Simulation summary

Task: estimate the one-shot HSE06 on r2SCAN+rVV10 orbitals and geometries result for a Pca2_1 HfO₂ (101) slab in vacuum (8 cation layers) (P_s along c, 1×2 surface mesh, O²⁻ added to and removed from the positive and negative faces respectively, 1 each per 73 Å² cell) (remark: not checked against measurements; the k-mesh can miss a band edge).
Answer: E_ea relative to the bulk conduction-band edge (positively polarised face) 1.78 eV and EA (bulk band edge, negative polar face) 1.15 eV